Crystal & Symmetry & experiment & Method & Result \\
\hline
Mn$_4$Sc$_4$Si$_7$ & I4/mmm, #139 & density 4.44 g/cm³ (Zr4Co4Ge7 type, X-ray density, X-ray diffraction) & DFT (r2SCAN) & mass density 4.41 g/cm³; ΔE vs. competing phases 16 meV per atom; E$_{coh}$ per atom 4.73 eV atom⁻¹; total density of states (TDOS) at E$_F$ 0.36 per eV per atom \\
Bi$_{10}$CoLa$_{13}$PdTe$_3$ & R3, #146 & - & DFT (r2SCAN) & mass density 7.64 g/cm³; ΔE vs. competing phases 65 meV per atom; E$_{coh}$ per atom 4.51 eV atom⁻¹; total density of states (TDOS) at E$_F$ 0.35 per eV per atom \\
LaHfO & P21/m & - & DFT (r2SCAN) & mass density 7.42 g/cm³; ΔE vs. competing phases 397 meV per atom; E$_{coh}$ per atom 6.03 eV atom⁻¹; total density of states (TDOS) at E$_F$ 0.47 per eV per atom \\
Co$_9$Lu$_6$MnSi$_2$ & P-3m1, #164 & - & DFT (r2SCAN) & mass density 10.56 g/cm³; ΔE vs. competing phases 41 meV per atom; E$_{coh}$ per atom 4.84 eV atom⁻¹; total density of states (TDOS) at E$_F$ 0.45 per eV per atom \\
FeIn$_2$Si & P2$_1$, #4 & - & DFT (r2SCAN) & mass density 6.81 g/cm³; E$_{coh}$ per atom 3.60 eV atom⁻¹; total density of states (TDOS) at E$_F$ 0.42 per eV per atom \\
BeBi$_2$Sn & P3m1, #156 & - & r2SCAN+rVV10 & mass density 7.93 g/cm³; ΔE vs. competing phases 97 meV per atom; E$_{coh}$ per atom 3.01 eV atom⁻¹; total density of states (TDOS) at E$_F$ 0.14 per eV per atom \\
Al$_2$FeNi$_3$ & P-3m1, #164 & - & DFT (r2SCAN) & mass density 6.80 g/cm³; ΔE vs. competing phases 25 meV per atom; E$_{coh}$ per atom 4.77 eV atom⁻¹; total density of states (TDOS) at E$_F$ 0.62 per eV per atom \\
CuFeO$_5$Sc$_2$ & P-6m2, #187 & - & r2SCAN+U+rVV10 & mass density 4.47 g/cm³; ΔE vs. competing phases 29 meV per atom \\